compound; symmetry; case; functional; valence band maximum below the vacuum level [eV]
Ba5Ta4O15(0001); P-3m1; -; r2SCAN+rVV10; 5.02
Cd2ZnO3(100); Imm2; -; DFT (r2SCAN); 5.75
yttrium diselenide(011); Immm; -; r2SCAN+rVV10; 5.81
BiRu2O6(0001); P-31m; -; DFT (r2SCAN); 4.26
YPS(001); Pnma; -; DFT (r2SCAN); 5.69
Ga2Se2S; Imm2; (130) surface; r2SCAN+rVV10; 6.46
lithium cadmium borate(001); P-1; -; DFT (r2SCAN); 6.03
Tl2MnSnTe4(110); I-42m; -; DFT (r2SCAN); 4.70
defect chalcopyrite manganese gallium selenide(100); -; -; r2SCAN+rVV10; 5.94
CdSb2O6(0001); P-31m; -; DFT (r2SCAN); 7.30
Th2N2Te(001); I4/mmm; -; DFT (r2SCAN); 5.96
barium antimonate(0001); P-31m; -; r2SCAN+rVV10; 4.66
C6N4; P42/mnm; (10-2) surface; DFT (r2SCAN); 8.37